DFT results

Calculations on a surface Zn atom (bonded to 2 O, and to Cl of the adsorbate; 0.1 Å above the adsorbate-free surface's top heavy atom) beside the adsorbed product of the step TiCl3* → TiCl2* + Cl* (earlier: TiCl4 dissociates at its bond to Cl) on bare wurtzite ZnO(10-10) (coverage 0.75 per nm²) with HSE06 ΔSCF on r2SCAN+rVV10 geometries (remark: its lab check passed, but had no case like this; the product may have lower forms) yield a Zn 2p3/2 binding energy shift relative to the substrate peak of 1.59 eV.